Computed values

- c-boron nitride, C_B-C_B associate, charge -1, spin 1/2, about C1 symmetry, nucleus: B with 4 N at 1.49 to 1.59 Å, 2.81 Å from the atom with the most spin: r²SCAN on HSE06 geometries (remark: this charge is never the stable one; in a test radical the isotropic part was over 25% off the all-electron value) isotropic hyperfine parameter a for ¹¹B -9.67 MHz, axial part b of the boron-11 hyperfine tensor (where A∥ = a + 2b) 1.34 MHz